Computed values

## Sc₄AlSeS₂ in No. 10
SevenNet-l3i5 (machine-learned potential) results
remark: without LO-TO splitting
maximum zone-center phonon frequency (no LO-TO splitting): 324 cm⁻¹

## InZnVF₆ in No. 149, spin-paired calculation
TM results
remark: doubtful: it includes the strain energy of another functional's geometry
energy difference E − EFM (reference initialized as FM): 1247 meV per V atom

## AsCl₃ in No. 148, under an applied pressure of 6 GPa
B1WC results
calculated band gap Eg: 4.22 eV

## Li2C2N2SeS in P1
HSE06 hybrid DFT results
lattice parameter a: 4.329 Å
b-axis lattice constant: 6.022 Å
length of lattice vector c: 7.411 Å
crystal density: 1.653 g/cm^3
mean NN distance: 1.494 Å

## HfTi₃Ge₄ in No. 47
DFT (PBEsol) results
electronic density of states near the Fermi level (within about 0.2 eV): 0.539 states/eV per atom

## V₆CoPd in No. 200
SevenNet-l3i5 (machine-learned potential) results
lowest optical phonon frequency at Γ (imaginary shown as negative): 145.0 cm⁻¹

## BaK₂GeSSe₃ in No. 1, lattice fixed to that of BaAg₂GeSSe₃
BEEF-vdW results
me*: 0.47 m₀

## Sc₅InN₆ in No. 123, -2% isotropic strain within the (001) plane
DFT (PBEsol) results
mean atomic volume: 11.1 A^3/atom

## NpZn₃ in No. 221
r2SCAN meta-GGA results
remark: not the ground state
magnetic moment: 0.00 μ_B/atom

## Ru₄Cu in No. 87
MACE-MPA-0 (machine-learned potential) results
elastic modulus C44: 169.4 GPa
Voigt-Reuss-Hill Poisson ratio ν_VRH: 0.293
longitudinal acoustic velocity (polycrystalline average): 6.205 km s⁻¹
transverse elastic wave velocity in the polycrystal: 3.356 km s⁻¹
ΘD (elastic): 467.9 K

## Ba₄HgPb₂ in No. 166, lattice fixed to that of Sr₄HgPb₂
r2SCAN meta-GGA results
arithmetic mean of the Voigt and Reuss shear moduli: 14.63 GPa
Young's modulus E in the Hill approximation: 39.08 GPa
elastic modulus C11: 61.97 GPa
elastic modulus C12: 33.13 GPa
elastic modulus C13: 26.50 GPa

## In₃Sc₂N₅ in No. 12, uniaxial ε_[001] = +3%, ε⊥ = 0
AK13 results
mh* (harmonic average over directions): 0.542 m₀